First-principles data

## zinc-blende boron nitride, P at an interstitial site, [defect] = 1×10²⁰ cm⁻³, q = +1, ignoring scattering from mobile carriers
HSE06 (partly with r²SCAN force constants) + T-matrix and Boltzmann transport results
remark: the same calculation in r2SCAN missed its lab check on dopants that give free carriers; the defect's scattering is probably a little low
mode-averaged phonon-defect scattering rate at ν = 3 THz: 5.0 ns⁻¹
mode-averaged phonon-defect scattering rate at ν = 4 THz: 27 ns⁻¹
mode-averaged phonon-defect scattering rate at ν = 6 THz: 410 ns⁻¹
mode-averaged phonon-defect scattering rate at ν = 8 THz: 150 ns⁻¹
mode-averaged phonon-defect scattering rate at ν = 12 THz: 220 ns⁻¹
mode-averaged phonon-defect scattering rate at ν = 16 THz: 210 ns⁻¹

## monoclinic gallium sesquioxide, N at the O position, O site (CN = 3, 2 tetrahedral Ga neighbors), Q = -1, w/o free-carrier scattering, defect conc. 1E20/cm3
PBEsol (partly with r²SCAN force constants) + T-matrix and Boltzmann transport results
remark: the same calculation in r2SCAN missed its lab check on dopants that give free carriers; the defect's scattering is probably a little low; the longest shear waves are probably too slow
mode-averaged phonon-defect scattering rate at ν = 1 THz: 0.052 ns⁻¹

## beta-trisilicon tetranitride, Zn at the Si position, [defect] = 1×10²⁰ cm⁻³, q = -2, ignoring scattering from mobile carriers
HSE06 (partly with r²SCAN force constants) + T-matrix and Boltzmann transport results
remark: the same calculation in r2SCAN missed its lab check on dopants that give free carriers; the defect's scattering is probably a little low; this method makes the pure crystal's conductivity far too high
mode-averaged phonon-defect scattering rate at ν = 2 THz: 1.3 ns⁻¹
mode-averaged phonon-defect scattering rate at ν = 3 THz: 27 ns⁻¹
mode-averaged phonon-defect scattering rate at ν = 4 THz: 130 ns⁻¹
mode-averaged phonon-defect scattering rate at ν = 6 THz: 170 ns⁻¹
mode-averaged phonon-defect scattering rate at ν = 8 THz: 170 ns⁻¹
mode-averaged phonon-defect scattering rate at ν = 12 THz: 140 ns⁻¹

## 4H-SiC in P63mc, Cr on C's site, 4H polytype, quasi-cubic (k) C site, charge +1, 3 unpaired electrons, Cr relaxed off the site, like an interstitial beside a vacancy, no free-carrier scattering, 1e20 defects/cm³
PBEsol (partly with r²SCAN force constants) + T-matrix and Boltzmann transport results
remark: the same calculation in r2SCAN missed its lab check on dopants that give free carriers; the defect's scattering is probably a little low; leaves out scattering by the defect's spin or reorientation; from a small supercell, whose images affect the defect strongly
mode-averaged phonon-defect scattering rate at ν = 2 THz: 1.3 ns⁻¹
mode-averaged phonon-defect scattering rate at ν = 3 THz: 26 ns⁻¹
mode-averaged phonon-defect scattering rate at ν = 4 THz: 160 ns⁻¹
mode-averaged phonon-defect scattering rate at ν = 6 THz: 160 ns⁻¹
mode-averaged phonon-defect scattering rate at ν = 8 THz: 200 ns⁻¹
mode-averaged phonon-defect scattering rate at ν = 12 THz: 170 ns⁻¹

## elemental silicon, Al substitutional, [defect] = 1×10²⁰ cm⁻³, q = -1, ignoring scattering from mobile carriers
r²SCAN + T-matrix and Boltzmann transport results
remark: this method missed its lab check on dopants that give free carriers
mode-averaged phonon-defect scattering rate at ν = 1 THz: 0.018 ns⁻¹
mode-averaged phonon-defect scattering rate at ν = 1.5 THz: 0.094 ns⁻¹
mode-averaged phonon-defect scattering rate at ν = 2 THz: 0.33 ns⁻¹
mode-averaged phonon-defect scattering rate at ν = 3 THz: 3.3 ns⁻¹
mode-averaged phonon-defect scattering rate at ν = 4 THz: 40 ns⁻¹
mode-averaged phonon-defect scattering rate at ν = 6 THz: 34 ns⁻¹

## monoclinic zirconium(IV) oxide in #14, oxygen vacancies, 4-fold coordinated O site, defect charge +2, 1e20 defects per cm³, scattering by free carriers not included
r²SCAN + T-matrix and Boltzmann transport results
remark: this method missed its lab check on dopants that give free carriers; the defect's scattering is probably a little low; the host's anharmonic force constants fit less well than usual; a lower structure may have been missed; this charge state may not be the stable one
mode-averaged phonon-defect scattering rate at ν = 1.5 THz: 2.5 ns⁻¹
mode-averaged phonon-defect scattering rate at ν = 2 THz: 7.9 ns⁻¹
mode-averaged phonon-defect scattering rate at ν = 3 THz: 88 ns⁻¹
mode-averaged phonon-defect scattering rate at ν = 4 THz: 130 ns⁻¹
mode-averaged phonon-defect scattering rate at ν = 6 THz: 140 ns⁻¹
mode-averaged phonon-defect scattering rate at ν = 8 THz: 140 ns⁻¹

## wurtzite AlN in P63mc, interstitial Ni, neutral, 1e20 defects/cm³
HSE06 (partly with r²SCAN force constants) + T-matrix and Boltzmann transport results
remark: the same calculation in r2SCAN missed its lab check
mode-averaged phonon-defect scattering rate at ν = 2 THz: 0.94 ns⁻¹
mode-averaged phonon-defect scattering rate at ν = 3 THz: 8.9 ns⁻¹
mode-averaged phonon-defect scattering rate at ν = 4 THz: 110 ns⁻¹
mode-averaged phonon-defect scattering rate at ν = 6 THz: 75 ns⁻¹
mode-averaged phonon-defect scattering rate at ν = 8 THz: 89 ns⁻¹
mode-averaged phonon-defect scattering rate at ν = 12 THz: 89 ns⁻¹

## gallium mononitride, Zn at an interstitial site, [defect] = 1×10²⁰ cm⁻³, q = +2, ignoring scattering from mobile carriers
PBEsol (partly with r²SCAN force constants) + T-matrix and Boltzmann transport results
remark: the same calculation in r2SCAN missed its lab check on dopants that give free carriers; the defect's scattering is probably a little low
mode-averaged phonon-defect scattering rate at ν = 1 THz: 0.13 ns⁻¹
mode-averaged phonon-defect scattering rate at ν = 1.5 THz: 0.88 ns⁻¹
mode-averaged phonon-defect scattering rate at ν = 2 THz: 4.2 ns⁻¹
mode-averaged phonon-defect scattering rate at ν = 3 THz: 120 ns⁻¹
mode-averaged phonon-defect scattering rate at ν = 4 THz: 100 ns⁻¹
mode-averaged phonon-defect scattering rate at ν = 6 THz: 110 ns⁻¹

## rutile tin(IV) oxide, Ge at the Sn position, defect conc. 1E20/cm³, charge 0
HSE06 (partly with r²SCAN force constants) + T-matrix and Boltzmann transport results
remark: the same calculation in r2SCAN missed its lab check
mode-averaged phonon-defect scattering rate at ν = 1.5 THz: 0.30 ns⁻¹
mode-averaged phonon-defect scattering rate at ν = 2 THz: 1.0 ns⁻¹
mode-averaged phonon-defect scattering rate at ν = 3 THz: 6.4 ns⁻¹
mode-averaged phonon-defect scattering rate at ν = 4 THz: 27 ns⁻¹
mode-averaged phonon-defect scattering rate at ν = 6 THz: 40 ns⁻¹
mode-averaged phonon-defect scattering rate at ν = 8 THz: 63 ns⁻¹

## gallium monoarsenide, P at the Ga position, defect conc. 1E20/cm³, charge 0
HSE06 (partly with r²SCAN force constants) + T-matrix and Boltzmann transport results
remark: the same calculation in r2SCAN missed its lab check; from a small supercell, whose images affect the defect strongly; the force constants are rough
mode-averaged phonon-defect scattering rate at ν = 0.5 THz: 1.3 ns⁻¹
mode-averaged phonon-defect scattering rate at ν = 1 THz: 64 ns⁻¹
mode-averaged phonon-defect scattering rate at ν = 1.5 THz: 290 ns⁻¹
mode-averaged phonon-defect scattering rate at ν = 2 THz: 110 ns⁻¹
mode-averaged phonon-defect scattering rate at ν = 3 THz: 51 ns⁻¹
mode-averaged phonon-defect scattering rate at ν = 4 THz: 25 ns⁻¹

## corundum (aluminum(III) oxide), Cu at the Al position, charge state 0, 2 unpaired spins, defect concentration 1e20 cm⁻³
r²SCAN + T-matrix and Boltzmann transport results
remark: this method missed its lab check; leaves out scattering by the defect's spin or reorientation
mode-averaged phonon-defect scattering rate at ν = 2 THz: 0.20 ns⁻¹
mode-averaged phonon-defect scattering rate at ν = 3 THz: 1.3 ns⁻¹
mode-averaged phonon-defect scattering rate at ν = 4 THz: 5.4 ns⁻¹
mode-averaged phonon-defect scattering rate at ν = 6 THz: 77 ns⁻¹
mode-averaged phonon-defect scattering rate at ν = 8 THz: 93 ns⁻¹
mode-averaged phonon-defect scattering rate at ν = 12 THz: 63 ns⁻¹

## carbon in #227, Si substitutional, defect conc. 1E20/cm³, charge 0
r²SCAN + T-matrix and Boltzmann transport results
remark: this method missed its lab check
mode-averaged phonon-defect scattering rate at ν = 4 THz: 0.15 ns⁻¹
mode-averaged phonon-defect scattering rate at ν = 6 THz: 0.83 ns⁻¹
mode-averaged phonon-defect scattering rate at ν = 8 THz: 3.3 ns⁻¹
mode-averaged phonon-defect scattering rate at ν = 12 THz: 71 ns⁻¹
mode-averaged phonon-defect scattering rate at ν = 16 THz: 160 ns⁻¹
mode-averaged phonon-defect scattering rate at ν = 24 THz: 87 ns⁻¹

## cubic boron monoarsenide, Cu at the B position, [defect] = 1×10²⁰ cm⁻³, q = -2, ignoring scattering from mobile carriers
r²SCAN + T-matrix and Boltzmann transport results
remark: this method missed its lab check on dopants that give free carriers
mode-averaged phonon-defect scattering rate at ν = 1.5 THz: 0.36 ns⁻¹
mode-averaged phonon-defect scattering rate at ν = 2 THz: 1.5 ns⁻¹
mode-averaged phonon-defect scattering rate at ν = 3 THz: 37 ns⁻¹
mode-averaged phonon-defect scattering rate at ν = 4 THz: 120 ns⁻¹
mode-averaged phonon-defect scattering rate at ν = 6 THz: 62 ns⁻¹
mode-averaged phonon-defect scattering rate at ν = 8 THz: 40 ns⁻¹

## zinc-blende Ge0.5Si0.5 in #216, Nb at the Si position, ordered cell, 1 × 10²⁰ defects per cm³, each with charge -1 and 2 unpaired electrons, no phonon scattering by free carriers
r²SCAN + T-matrix and Boltzmann transport results
remark: this method missed its lab check on dopants that give free carriers; leaves out scattering by the defect's spin or reorientation; the real, disordered material conducts heat much less well
mode-averaged phonon-defect scattering rate at ν = 0.5 THz: 0.038 ns⁻¹
mode-averaged phonon-defect scattering rate at ν = 1 THz: 0.73 ns⁻¹
mode-averaged phonon-defect scattering rate at ν = 1.5 THz: 6.1 ns⁻¹
mode-averaged phonon-defect scattering rate at ν = 2 THz: 150 ns⁻¹
mode-averaged phonon-defect scattering rate at ν = 3 THz: 130 ns⁻¹
mode-averaged phonon-defect scattering rate at ν = 4 THz: 83 ns⁻¹

## wurtzite ZnO in P63mc, Au on Zn's site, charge -1, Au relaxed off the site, no free-carrier scattering, 1e20 defects/cm³
r²SCAN + T-matrix and Boltzmann transport results
remark: this method missed its lab check on dopants that give free carriers; the defect's scattering is probably a little low; the longest shear waves are probably too slow
mode-averaged phonon-defect scattering rate at ν = 0.5 THz: 0.12 ns⁻¹
mode-averaged phonon-defect scattering rate at ν = 1 THz: 3.3 ns⁻¹

## indium monophosphide, Ge at the In position, [defect] = 1×10²⁰ cm⁻³, q = +1, ignoring scattering from mobile carriers
r²SCAN + T-matrix and Boltzmann transport results
remark: this method missed its lab check on dopants that give free carriers; the defect's scattering is probably a little low
mode-averaged phonon-defect scattering rate at ν = 0.5 THz: 0.018 ns⁻¹
mode-averaged phonon-defect scattering rate at ν = 1 THz: 0.43 ns⁻¹
mode-averaged phonon-defect scattering rate at ν = 1.5 THz: 5.1 ns⁻¹
mode-averaged phonon-defect scattering rate at ν = 2 THz: 27 ns⁻¹
mode-averaged phonon-defect scattering rate at ν = 3 THz: 70 ns⁻¹

## zinc-blende InAs in F-43m, Y on In's site, neutral, 1e20 defects/cm³
r²SCAN + T-matrix and Boltzmann transport results
remark: this method missed its lab check; the host's gap nearly or wholly closes in this functional
mode-averaged phonon-defect scattering rate at ν = 0.5 THz: 0.25 ns⁻¹
mode-averaged phonon-defect scattering rate at ν = 1 THz: 9.8 ns⁻¹
mode-averaged phonon-defect scattering rate at ν = 1.5 THz: 50 ns⁻¹
mode-averaged phonon-defect scattering rate at ν = 2 THz: 22 ns⁻¹

## bixbyite diindium trioxide, Mg at an interstitial site, [defect] = 1×10²⁰ cm⁻³, q = +2, ignoring scattering from mobile carriers
r²SCAN + T-matrix and Boltzmann transport results
remark: this method missed its lab check on dopants that give free carriers; the defect's scattering is probably a little low
mode-averaged phonon-defect scattering rate at ν = 0.5 THz: 0.021 ns⁻¹
mode-averaged phonon-defect scattering rate at ν = 1 THz: 0.43 ns⁻¹
mode-averaged phonon-defect scattering rate at ν = 1.5 THz: 3.1 ns⁻¹
mode-averaged phonon-defect scattering rate at ν = 2 THz: 14 ns⁻¹
mode-averaged phonon-defect scattering rate at ν = 3 THz: 99 ns⁻¹
mode-averaged phonon-defect scattering rate at ν = 4 THz: 110 ns⁻¹

## gallium monophosphide, Ta at the Ga position, charge state 0, 2 unpaired spins, defect concentration 1e20 cm⁻³
r²SCAN + T-matrix and Boltzmann transport results
remark: this method missed its lab check; leaves out scattering by the defect's spin or reorientation
mode-averaged phonon-defect scattering rate at ν = 0.5 THz: 0.032 ns⁻¹
mode-averaged phonon-defect scattering rate at ν = 1 THz: 0.64 ns⁻¹
mode-averaged phonon-defect scattering rate at ν = 1.5 THz: 5.3 ns⁻¹
mode-averaged phonon-defect scattering rate at ν = 2 THz: 53 ns⁻¹
mode-averaged phonon-defect scattering rate at ν = 3 THz: 63 ns⁻¹

## MgO in Fm-3m, Zr on Mg's site, charge +2, no free-carrier scattering, 1e20 defects/cm³
PBEsol (partly with r²SCAN force constants) + T-matrix and Boltzmann transport results
remark: the same calculation in r2SCAN missed its lab check on dopants that give free carriers; the defect's scattering is probably a little low
mode-averaged phonon-defect scattering rate at ν = 2 THz: 0.79 ns⁻¹
mode-averaged phonon-defect scattering rate at ν = 3 THz: 5.4 ns⁻¹
mode-averaged phonon-defect scattering rate at ν = 4 THz: 40 ns⁻¹
mode-averaged phonon-defect scattering rate at ν = 6 THz: 160 ns⁻¹
mode-averaged phonon-defect scattering rate at ν = 8 THz: 100 ns⁻¹
mode-averaged phonon-defect scattering rate at ν = 12 THz: 200 ns⁻¹

## rutile germanium(IV) oxide, N at the O position, 1 × 10²⁰ cm⁻³ neutral defects, each with 1 unpaired spin
r²SCAN + T-matrix and Boltzmann transport results
remark: this method missed its lab check; leaves out scattering by the defect's spin or reorientation
mode-averaged phonon-defect scattering rate at ν = 1.5 THz: 0.030 ns⁻¹
mode-averaged phonon-defect scattering rate at ν = 2 THz: 0.092 ns⁻¹
mode-averaged phonon-defect scattering rate at ν = 3 THz: 0.53 ns⁻¹
mode-averaged phonon-defect scattering rate at ν = 4 THz: 3.0 ns⁻¹
mode-averaged phonon-defect scattering rate at ν = 6 THz: 11 ns⁻¹
mode-averaged phonon-defect scattering rate at ν = 8 THz: 7.0 ns⁻¹